Simulation summary

Formula; Space group; Theory; Remark; Result
Sn₂O₂F₉; Immm; GGA-PBE; -; "maximum local magnetic moment 0.29 Bohr magnetons; saturation magnetization 0.06 T; E(lowest non-FM order) − E(FM) 0.0 meV per magnetic atom"
BeEuSbO₅; C2/c; r²SCAN; the magnetic order is undecided; magnetic moment 0.75 Bohr magnetons per atom
MgAc₂O₄; Cmce; HSE; -; volume 14.6 Å^3/atom
TlRbI₂; I4₁/amd; HSE; -; computed energy band gap 3.73 eV
ZnYLiO₃; P3m1; HSE; -; magnetic moment 0.00 Bohr magnetons per atom
Zr3Pt3Sb4; I-43d; r²SCAN; -; ΔEf -0.91 eV/atom
ordered AlAs₀.₅P₀.₅; Pmc2₁; HSEsol; -; ΔEf -0.65 eV/atom
ThI3Cl; P-1; HSE; -; computed energy band gap 3.20 eV
Cr₅O₄F₈; Cm; r2SCAN+U; -; "maximum local magnetic moment 2.38 Bohr magnetons; saturation magnetization 0.89 T; absolute spin polarisation at the Fermi level 100 %; E(lowest non-FM order) − E(FM) 5 meV per magnetic atom"
V2SiS4; Pmna; r²SCAN; -; magnetic moment 0.00 Bohr magnetons per atom
Ca5La2C; P63/mmc; GGA-PBE; -; ΔEf -0.03 eV/atom
Fe₂PO₄Cl; Fddd; r2SCAN+U; -; "maximum altermagnetic spin splitting 0.65 eV; average altermagnetic spin splitting 0.212 eV; E(lowest non-altermagnetic order) − E(lowest altermagnetic order) 11.2 meV per magnetic atom"